Calculated properties

[CCSD(T)//ωB97X-D3(BJ)] vapor-phase C2H4 splitting into two neutral CH2 species, parent molecule: ethylene (remark: not checked against measurements): bond cleavage energy at 0 K = 7.40 eV
[ωB97M-V//ωB97X-D3(BJ)] the gas-phase dissociation Au(PH3) → Au + PH3 (remark: not checked against measurements): bond cleavage energy at 0 K = 0.73 eV
[PBE0-D3(BJ)//ωB97X-D3(BJ)] the gas-phase dissociation RuCl3 → RuCl2 + Cl (remark: not checked against measurements): bond cleavage energy at 0 K = 2.44 eV
[B2GP-PLYP-D3(BJ)//ωB97X-D3(BJ)] the gas-phase dissociation GeMe2(NH2) → GeMe(NH2) + CH3 (remark: not checked against measurements): bond cleavage energy at 0 K = 1.46 eV
[ωB97M-V//ωB97X-D3(BJ)] the gas-phase dissociation MoF → Mo + F (remark: not checked against measurements): bond cleavage energy at 0 K = 4.86 eV
[PBE0-D3(BJ)//ωB97X-D3(BJ)] the gas-phase dissociation Ga(hfac) → Ga + hfac, hfac: hexafluoroacetylacetonato (remark: not checked against measurements): bond cleavage energy at 0 K = 4.56 eV
[PBE0-D3(BJ)//ωB97X-D3(BJ)] the gas-phase dissociation SnCl3(OAc) → SnCl2(OAc) + Cl (remark: not checked against measurements): bond cleavage energy at 0 K = 3.44 eV
[ωB97M-V//ωB97X-D3(BJ)] gas-phase dissociation SiF3(acac) → SiF2(acac) + F, acac: acetylacetonato (remark: not checked against measurements): bond cleavage energy at 0 K = 5.08 eV
[r2SCAN-D4//ωB97X-D3(BJ)] the gas-phase dissociation SiMe(OEt) → Si(OEt) + CH3 (remark: not checked against measurements): bond cleavage energy at 0 K = 2.91 eV
[CCSD(T)//ωB97X-D3(BJ)] the gas-phase dissociation SnBrI → SnBr + I (remark: not checked against measurements): bond cleavage energy at 0 K = 2.62 eV
[r2SCAN-D4//ωB97X-D3(BJ)] Zn–O2CH bond cleavage in gas-phase Zn(O2CH) (remark: not checked against measurements): bond cleavage energy at 0 K = 2.10 eV
[CCSD(T)//ωB97X-D3(BJ)] gas-phase bond fission of WO(OH)2 yielding W(OH)2 + O (remark: not checked against measurements; a ground state's spin is unsure): bond cleavage energy at 0 K = 7.62 eV